{"formula": "reaction PtF6(g) + 3 Zn(C2H5)2(g) → Pt(s) + 3 Zn(g) + 6 C2H4(g) + 6 HF(g)", "xc": "ωB97M-V with measured sublimation enthalpies", "remark": "this method missed its lab check", "heat of reaction at 298 K (ΔH) [eV]": -5.19}
{"formula": "reaction Ru(C2H5)Cp(CO)2(g) + 71/12 O3(g) → Ru(s) + 9 CO2(g) + 13/4 H2(g) + 7/4 H2O(g)", "xc": "ωB97M-V with measured sublimation enthalpies", "remark": "this method missed its lab check", "heat of reaction at 298 K (ΔH) [eV]": -49.53}
{"formula": "reaction 1/2 [Cu(Me-amd)]2(g) → Cu(s) + CH3NCCH2(g) + HCN(g) + 3/2 H2(g)", "case": "Me-amd: N,N'-dimethylacetamidinate", "xc": "CCSD(T) with measured sublimation enthalpies", "heat of reaction at 298 K (ΔH) [eV]": 2.96}
{"formula": "reaction Co(acac)2(g) + CH3CH2OH(g) → Co(s) + CH3CHO(g) + 4 C2H4(g) + 2 CO2(g)", "case": "acac: acetylacetonate", "xc": "ωB97M(2) with measured sublimation enthalpies", "remark": "the same calculation in ωB97M-V missed its lab check", "heat of reaction at 298 K (ΔH) [eV]": 2.79}